Simulation summary

Task: estimate the transition-state theory on r²SCAN+rVV10 result for the reaction S-S + HBr → S-Br + H-S of one molecule with one S-S bond in GeS$_{2}$ in the amorphous state (at one 2.06 Å bond picked for a low transition state, with the attacked S bonded to 1 S and 1 Ge, and the leaving S to 2 S at an angle of 107° to the bond) (remark: not checked against measurements; a learned potential made the glass; the highest of 3 saddles; a higher saddle may lie on the way; no tunnelling or back reaction).
Answer: log10 of the prefactor in s⁻¹ (including the zero-point term, 25 °C) 12.3, log10 of the rate constant in s⁻¹ (once the molecule is beside the bond, 400 °C) 3.5, log10 of the rate per bond in s⁻¹ (in equilibrium with the gas at 1 bar, 400 °C) -1.3, log10 of the prefactor in s⁻¹ (including the zero-point term, 400 °C) 12.4, log10 of the rate constant in s⁻¹ (once the molecule is beside the bond, 900 °C) 7.3 and log10 of the rate per bond in s⁻¹ (in equilibrium with the gas at 1 bar, 900 °C) 1.7

Q: What does transition-state theory on r²SCAN+rVV10 give for the reaction Si-H + NH3 → Si-NH2 + H2 of one molecule with one Si-H bond in a-Si:H with 10 at.% H (H$_{12}$Si$_{108}$ model) (one 1.5 Å Si–H bond picked for a low transition state, attacked Si bonded to H at 1.50 Å and Si at 2.35, 2.36 and 2.38 Å, leaving H bonded to 1 Si) (remark: not checked against measurements; a learned potential made the glass; other bonds change too; the highest of 2 saddles; includes the molecule's move from another atom, where it may react more easily; rough, as the saddle's unstable mode wasn't resolved; no tunnelling or back reaction)?
A: The log10 of the prefactor in s⁻¹ (including the zero-point term, 25 °C) is 12.5, the log10 of the rate constant in s⁻¹ (once the molecule is beside the bond, 400 °C) is -2.4, the log10 of the prefactor in s⁻¹ (including the zero-point term, 400 °C) is 12.3, the log10 of the rate constant in s⁻¹ (once the molecule is beside the bond, 900 °C) is 3.8 and the log10 of the prefactor in s⁻¹ (including the zero-point term, 900 °C) is 12.2.

Q: What does transition-state theory on r²SCAN+rVV10 give for the reaction Si-N + H2S → Si-SH + H-N of one molecule with one Si-N bond in amorphous SiOCN with 11 at.% H (Si$_{40}$O$_{40}$N$_{18}$C$_{10}$H$_{14}$ model) (at one 1.74 Å bond picked for a low transition state, with the attacked Si bonded to 1 O, 1 N and 2 C, and the leaving N to 1 H and 2 Si at angles of 113° and 121° to the bond) (remark: not checked against measurements; the glass is a bond-switching model; rough, as the saddle's unstable mode wasn't resolved; the attacked bond doesn't fully break; no tunnelling or back reaction)?
A: The log10 of the prefactor in s⁻¹ (including the zero-point term, 900 °C) is 11.9.

Q: What does transition-state theory on r²SCAN+rVV10 give for the reaction Ge-Se + NH3 → Ge-NH2 + H-Se of one molecule with one Ge-Se bond in GeSe$_{2}$ in the amorphous state (one scissile bond of 2.37 Å selected for a low-lying transition state, with 4 Se around the target Ge and 2 Ge around the leaving Se, whose other bond is at 101° to it) (remark: not checked against measurements; a learned potential made the glass; a higher saddle may lie on the way; no tunnelling or back reaction)?
A: The log10 of the prefactor in s⁻¹ (including the zero-point term, 900 °C) is 14.0.

Q: What does transition-state theory on r²SCAN+rVV10 give for the reaction Si-O + HBr → Si-Br + H-O of one molecule with one Si-O bond in BPSG oxide with atomic ratios B/Si = 3/14 and P/Si = 2/14 (simulation cell Si$_{28}$B$_{6}$P$_{4}$O$_{75}$) (one scissile bond of 1.62 Å selected for a low-lying transition state, with 4 O around the target Si and 2 Si around the leaving O, whose other bond is at 137° to it) (remark: not checked against measurements; the glass is a bond-switching model; rough, as the saddle's unstable mode wasn't resolved; no tunnelling or back reaction)?
A: The log10 of the prefactor in s⁻¹ (including the zero-point term, 25 °C) is 9.5, the log10 of the rate constant in s⁻¹ (once the molecule is beside the bond, 400 °C) is 0.6, the log10 of the rate per bond in s⁻¹ (in equilibrium with the gas at 1 bar, 400 °C) is -3.0, the log10 of the prefactor in s⁻¹ (including the zero-point term, 400 °C) is 10.2, the log10 of the rate constant in s⁻¹ (once the molecule is beside the bond, 900 °C) is 4.9 and the log10 of the rate per bond in s⁻¹ (in equilibrium with the gas at 1 bar, 900 °C) is 0.4.

Q: What does transition-state theory on r²SCAN+rVV10 give for the reaction Zr-O + H2S → Zr-SH + H-O of one molecule with one Zr-O bond in ZrO$_{2}$ in the amorphous state (for one 2.23 Å bond chosen for a low-energy transition state, attacked Zr bonded to 6 O, leaving O bonded to 4 Zr at 96°, 100° and 121° to that bond) (remark: not checked against measurements; a learned potential made the glass; other bonds change too; includes the molecule's move from another atom, where it may react more easily; the attacked bond doesn't fully break; no tunnelling or back reaction)?
A: The log10 of the prefactor in s⁻¹ (including the zero-point term, 25 °C) is 14.4, the log10 of the prefactor in s⁻¹ (including the zero-point term, 400 °C) is 13.6 and the log10 of the prefactor in s⁻¹ (including the zero-point term, 900 °C) is 13.4.

Q: What does transition-state theory on r²SCAN+rVV10 give for the reaction Si-CH3 + H2S → Si-SH + CH4 of one molecule with one Si-CH3 bond in organosilicate glass (SiCOH) with one methyl group to three Si (modelled as Si30C10O55H30) (at one 1.84 Å bond picked for a low product, with the attacked Si bonded to 3 O and 1 C, and the leaving C to 3 H and 1 Si at angles of 110°, 111° and 112° to the bond) (remark: not checked against measurements; the glass is a bond-switching model; no tunnelling or back reaction)?
A: The log10 of the prefactor in s⁻¹ (including the zero-point term, 900 °C) is 11.1.

Task: estimate the transition-state theory on r²SCAN+rVV10 result for the reaction Ti-O + NH3 → Ti-NH2 + H-O of one molecule with one Ti-O bond in amorphous TiSi2O6 (at one 1.82 Å bond picked for a low transition state, with the attacked Ti bonded to 4 O, and the leaving O to 2 Ti at an angle of 131° to the bond) (remark: not checked against measurements; a learned potential made the glass; other bonds change too; a higher saddle may lie on the way; no tunnelling or back reaction).
Answer: log10 of the prefactor in s⁻¹ (including the zero-point term, 25 °C) 15.9, log10 of the prefactor in s⁻¹ (including the zero-point term, 400 °C) 14.4 and log10 of the prefactor in s⁻¹ (including the zero-point term, 900 °C) 14.0

Task: estimate the transition-state theory on r²SCAN+rVV10 result for the reaction C-C + HBr → C-Br + H-C of one molecule with one C-C bond in hydrogenated amorphous carbon (a-C:H, 36 at.% H, C$_{96}$H$_{54}$ cell) (at one representative 1.58 Å bond, attacked C coordinated to 2 H and 2 C, leaving C coordinated to 1 H and 3 C at 101°, 106° and 113° to that bond) (remark: not checked against measurements; the glass is a bond-switching model; the highest of 2 saddles; no tunnelling or back reaction).
Answer: log10 of the prefactor in s⁻¹ (including the zero-point term, 25 °C) 14.0, log10 of the rate constant in s⁻¹ (once the molecule is beside the bond, 400 °C) 0.6, log10 of the rate per bond in s⁻¹ (in equilibrium with the gas at 1 bar, 400 °C) -13.1, log10 of the prefactor in s⁻¹ (including the zero-point term, 400 °C) 13.2, log10 of the rate constant in s⁻¹ (once the molecule is beside the bond, 900 °C) 5.8 and log10 of the rate per bond in s⁻¹ (in equilibrium with the gas at 1 bar, 900 °C) -5.2

Task: estimate the transition-state theory on r²SCAN+rVV10 result for the reaction Ge-Se + HCl → Ge-Cl + H-Se of one molecule with one Ge-Se bond in GeSe in the amorphous state (one scissile bond of 2.55 Å selected for a low-lying transition state, with 2 Se around the target Ge and 2 Ge around the leaving Se, whose other bond is at 107° to it) (remark: not checked against measurements; a learned potential made the glass; the attacked bond doesn't fully break; no tunnelling or back reaction).
Answer: log10 of the prefactor in s⁻¹ (including the zero-point term, 25 °C) 13.4, log10 of the rate constant in s⁻¹ (once the molecule is beside the bond, 400 °C) 11.0, log10 of the rate per bond in s⁻¹ (in equilibrium with the gas at 1 bar, 400 °C) 3.1, log10 of the prefactor in s⁻¹ (including the zero-point term, 400 °C) 13.0, log10 of the rate constant in s⁻¹ (once the molecule is beside the bond, 900 °C) 11.7 and log10 of the rate per bond in s⁻¹ (in equilibrium with the gas at 1 bar, 900 °C) 4.3

Task: estimate the transition-state theory on r²SCAN+rVV10 result for the reaction W-O + NH3 → W-NH2 + H-O of one molecule with one W-O bond in WO$_{3}$ in the amorphous state (one scissile bond of 1.94 Å selected for a low-lying transition state, with 5 O around the target W and 2 W around the leaving O, whose other bond is at 105° to it) (remark: not checked against measurements; a learned potential made the glass; other bonds change too; its cells are open ones, with large voids; no tunnelling or back reaction).
Answer: log10 of the prefactor in s⁻¹ (including the zero-point term, 25 °C) 15.0, log10 of the prefactor in s⁻¹ (including the zero-point term, 400 °C) 13.6 and log10 of the prefactor in s⁻¹ (including the zero-point term, 900 °C) 13.2

Task: estimate the transition-state theory on r²SCAN+rVV10 result for the reaction Si-CH3 + HBr → Si-Br + CH4 of one molecule with one Si-CH3 bond in methyl-terminated OSG (SiCOH) with Me/Si = 1.0 (Si$_{22}$C$_{22}$O$_{33}$H$_{66}$ cell) (one site picked for a low-lying product, d(Si–C) = 1.85 Å, attacked Si bound to 2 O + 2 C, leaving C to 3 H + 1 Si, ∠Si–C–X = 111°, 111°, 112°) (remark: not checked against measurements; the glass is a bond-switching model; no tunnelling or back reaction).
Answer: log10 of the prefactor in s⁻¹ (including the zero-point term, 900 °C) 11.5

Q: What does transition-state theory on r²SCAN+rVV10 give for the reaction Ta-N + HBr → Ta-Br + H-N of one molecule with one Ta-N bond in amorphous Ta3N5 (at one 2.12 Å bond picked as typical, with the attacked Ta bonded to 6 N, and the leaving N to 4 Ta at angles of 88°, 99° and 171° to the bond) (remark: not checked against measurements; a learned potential made the glass; other bonds change too; leaves out any barrier to the bond's final parting; no tunnelling or back reaction)?
A: The log10 of the prefactor in s⁻¹ (including the zero-point term, 25 °C) is 13.8, the log10 of the prefactor in s⁻¹ (including the zero-point term, 400 °C) is 13.4 and the log10 of the prefactor in s⁻¹ (including the zero-point term, 900 °C) is 13.4.

Q: What does transition-state theory on r²SCAN+rVV10 give for the reaction Si-O + HBr → Si-Br + H-O of one molecule with one Si-O bond in bond-switch-generated a-SiO$_{2}$ of normal density (one bond chosen as representative, 1.6 Å long, coordination 4 O at the attacked Si and 2 Si at the leaving O, angle at that O 155°) (remark: not checked against measurements; the glass is a bond-switching model; the attacked bond doesn't fully break; no tunnelling or back reaction)?
A: The log10 of the prefactor in s⁻¹ (including the zero-point term, 25 °C) is 11.1, the log10 of the rate constant in s⁻¹ (once the molecule is beside the bond, 400 °C) is 1.1, the log10 of the rate per bond in s⁻¹ (in equilibrium with the gas at 1 bar, 400 °C) is -10.0, the log10 of the prefactor in s⁻¹ (including the zero-point term, 400 °C) is 11.7, the log10 of the rate constant in s⁻¹ (once the molecule is beside the bond, 900 °C) is 5.8 and the log10 of the rate per bond in s⁻¹ (in equilibrium with the gas at 1 bar, 900 °C) is -3.6.

Q: What does transition-state theory on r²SCAN+rVV10 give for the reaction As-Se + H2 → As-H + H-Se of one molecule with one As-Se bond in As$_{2}$Se$_{3}$ in the amorphous state (single site chosen for a low-energy product: bond length 2.52 Å, As under attack with 3 Se neighbors, departing Se with 2 As neighbors and a bond angle of 87°) (remark: not checked against measurements; a learned potential made the glass; no tunnelling or back reaction)?
A: The log10 of the prefactor in s⁻¹ (including the zero-point term, 25 °C) is 13.1, the log10 of the rate constant in s⁻¹ (once the molecule is beside the bond, 400 °C) is 2.5, the log10 of the rate per bond in s⁻¹ (in equilibrium with the gas at 1 bar, 400 °C) is -2.9, the log10 of the prefactor in s⁻¹ (including the zero-point term, 400 °C) is 12.1, the log10 of the rate constant in s⁻¹ (once the molecule is beside the bond, 900 °C) is 6.2 and the log10 of the rate per bond in s⁻¹ (in equilibrium with the gas at 1 bar, 900 °C) is 1.3.